First-principles data

Q: What does r²SCANh give for trigonal ordered GeZnSe0.5Te1.5 (space group P3m1) (at the lattice parameters of Sn2Zn2SeTe3)?
A: The calculated band gap is 0.80 eV.

Q: What does TM give for hexagonal Ca3 P1 Sb2 (space group P-62m) (remark: doubtful)?
A: The density of states within about 0.4 eV of the Fermi level is 0.158 states/eV per atom.